With RPBE + a Boltzmann size-effect model, we obtain for orthorhombic CdPt2Ca2 (Immm, #71) (averaged over orientations, single crystal with fully diffuse surfaces) (remark: not checked against measurements; its bulk resistivity comes from a calculation that missed its lab check) a ρ_film (5 nm, 295 K) of 26.3 μΩ-cm, a ρ_film (10 nm, 295 K) of 18.9 μΩ-cm, a ρ_film (20 nm, 295 K) of 14.8 μΩ-cm and a ρ_film (50 nm, 295 K) of 12.2 μΩ-cm.
Calculations on CaAu2 (Imma) (averaged over orientations, single crystal with fully diffuse surfaces) with r²SCAN + a Boltzmann size-effect model (remark: not checked against measurements; its bulk resistivity comes from a calculation that missed its lab check) yield a ρ_film (5 nm, 295 K) of 29.5 μΩ-cm, a ρ_film (10 nm, 295 K) of 21.6 μΩ-cm, a ρ_film (20 nm, 295 K) of 17.3 μΩ-cm and a ρ_film (50 nm, 295 K) of 14.7 μΩ-cm.
With r²SCAN + a Boltzmann size-effect model, we obtain for orthorhombic CoYSi2 (Cmcm, #63) ((001) top surface, current along [100], single crystal with fully diffuse surfaces) (remark: not checked against measurements; its bulk resistivity comes from a calculation that missed its lab check) a ρ_film (5 nm, 295 K) of 34.9 μΩ-cm, a ρ_film (10 nm, 295 K) of 27.3 μΩ-cm and a ρ_film (20 nm, 295 K) of 23.4 μΩ-cm.
Calculations on MoPt2-type Pt2W ((100) top surface, current along [010], single crystal with fully diffuse surfaces) with r²SCAN + a Boltzmann size-effect model (remark: not checked against measurements; its bulk resistivity comes from a calculation that missed its lab check) yield a ρ_film (5 nm, 295 K) of 37.0 μΩ-cm, a ρ_film (10 nm, 295 K) of 28.7 μΩ-cm and a ρ_film (20 nm, 295 K) of 24.5 μΩ-cm.